First-principles data

Crystal  Space group  System  Method  Result
Ga6Au3Sr2  P31m, trigonal  -  r2SCAN  mean density of states in a window of roughly ±0.4 eV centred on EF 0.390 states/eV per atom
GaNb5Sb2  C2/c, monoclinic  point defect Si_Ga, 1 in 4  PBEsol  a 11.70 angstrom; cell length b 10.49 angstrom; unit cell dimension c 5.171 angstrom; doped-site bond distance d_avg, averaged over the 10 nearest neighbours 2.687 angstrom; relative change in volume per atom -0.346 %